First-principles data

When MnCo2In [Fm-3m, cubic] (keeping the MnCo2Al lattice) is calculated with DFT-PBEsol, the bulk modulus B is 340 GPa.

When La3Co2N6 [I4/mmm] is calculated with PET-OMat-S (machine-learned potential), the bulk modulus B is 142 GPa.

When Sc3Al2Ga2N7 [R3m] is calculated with MACE-MPA-0 (machine-learned potential), the bulk modulus B is 220 GPa.

We ran SevenNet-0 (machine-learned potential) on AuGe4P2 [C2/m] and found that its bulk modulus B is 61 GPa.

We ran DFT-PBEsol on Sr2AuO2I [R-3m, rhombohedral] (keeping the Ba2AuO2I lattice) and found that its bulk modulus B is 23 GPa.

We ran MACE-MPA-0 (machine-learned potential) on AlMoN2 [Pmma, orthorhombic] and found that its bulk modulus B is 312 GPa.

We ran PET-OMat-S (machine-learned potential) on Zn2Ge2PAs3 [Amm2] and found that its bulk modulus B is 58 GPa.

We ran DFT-PBEsol on Fe6GaGe [P4/mmm] and found that its bulk modulus B is 207 GPa.